{"compound": "rhombohedral sodium bismuth disulfide(10-14) surface", "space_group": "R-3m", "method": "r2SCAN+rVV10", "surface formation energy [J/m^2]": 0.40}